First-principles data

When 1T-TiSSe (P3m1) is calculated with r2SCAN+D3(BJ), the elastic tensor component C13 is 11.83 GPa, the elastic tensor component C33 is 45.35 GPa, the elastic tensor component C44 is 14.33 GPa and the Hill-averaged Poisson ratio is 0.218.
We ran GGA-PBEsol on cubic Laves phase YAl₂ and found that its min. optical phonon freq. at Γ (imag. as negative) is 159.1 cm^-1.
We ran GGA-PBE on tetragonal Mg₄In₂SbAs (P4/mmm) (remark: doubtful: it includes the strain energy of another functional's geometry) and found that its formation energy per atom is -0.12 eV atom⁻¹.
When monoclinic TaNb₃AsP₃ (Cm) (+2% (001) biaxial strain) is calculated with GGA-PBEsol, the cell volume per atom is 16.3 Å³/atom.
We ran GGA-PBEsol on orthorhombic TiMoAl₄ (Amm2) (+2% (010) biaxial strain) and found that its electronic DOS in a window of about ±0.2 eV centered on the Fermi energy is 0.647 states/eV per atom, its E(ε) − E(0) is 6.832 meV atom⁻¹ and its average of the two in-plane principal stresses (tension taken as positive) is 3.581 GPa.
We ran GGA-PBEsol on a nanosheet of ordered WS₀.₅Se₁.₅ (remark: doubtful) and found that its EA is 3.48 eV.
We ran PBE+D3 on rhombohedral LiBiO₃ (R3̄) and found that its cell volume per atom is 12.8 Å³/atom.
When MoAsF (R3m) (+1.5% uniaxial strain along [1-100]) is calculated with rVV10, the cell volume per atom is 16.9 Å³/atom.